* CHO (P1̄): r2SCAN+rVV10 mean Bader effective charge QB of C 0.68 e, mean Bader effective charge QB of H 0.55 e, mean Bader effective charge QB of O -1.24 e
* MgCoF₆ (P3̄1c): r2SCAN+U mean Bader effective charge QB of Mg 1.81 e, mean Bader effective charge QB of Co 2.04 e, mean Bader effective charge QB of F -0.64 e
* alpha-Mn-type Mo₅Re₂₄: DFT (r2SCAN) mean Bader effective charge QB of Mo 0.72 e, mean Bader effective charge QB of Re -0.15 e
* Mg4ZrAu5 (P4/mmm): DFT (r2SCAN) mean Bader effective charge QB of Mg 1.62 e, mean Bader effective charge QB of Zr 1.57 e, mean Bader effective charge QB of Au -1.61 e